DFT results

When the neutral H interstitial (H_{i}) in Al2 N3 Sc1 [Immm, #71] (relative to the pure elements, supercell of 30 atoms) is calculated with PBEsol, the formation energy is 2.28 eV.
When a neutral I-on-Cl antisite in Cs2ClI [R-3m] (28-atom cell, from the pure elements) is calculated with PBE (remark: doubtful: it includes the strain energy of another functional's geometry), the formation energy is 1.19 eV.
When a neutral Sc vacancy in ScCo2 [Fd-3m] (24-atom cell, Co-rich) is calculated with PET-OMat-S (machine-learned potential), the formation energy is 1.58 eV.
We ran r2SCAN on the neutral Si vacancy (V_{Si}) (site 3 of 5) in Ge1 Si7 W4 [Amm2, #38] (relative to the pure elements, supercell of 24 atoms) and found that its formation energy is 2.32 eV.
When a neutral Si-on-Sn antisite defect (Si_{Sn}) (next to 3 Ge and 1 Si) in Ge1 Si1 Sn2 [P3m1, #156] (relative to the pure elements, supercell of 32 atoms) is calculated with rev-vdW-DF2, the formation energy is 0.11 eV.
When the neutral Ga vacancy (V_{Ga}) (site 3 of 4) in Al1 As2 Ga2 Sb1 [P1, #1] (relative to the pure elements, supercell of 24 atoms) is calculated with r2SCAN (remark: doubtful: it includes the strain energy of another functional's geometry), the formation energy is 3.47 eV.
When the neutral Al vacancy (V_{Al}) (site 1 of 4) in Al4 C5 Hf1 Zr1 [R3m, #160] (relative to the pure elements, supercell of 33 atoms) is calculated with r2SCAN, the formation energy is 6.70 eV.
When the neutral Si vacancy (V_{Si}) (site 7 of 7) in Si11 Sn1 [R3, #146] (Si-rich limit, 24-atom supercell) is calculated with PBE (remark: doubtful: it includes the strain energy of another functional's geometry), the formation energy is 3.32 eV.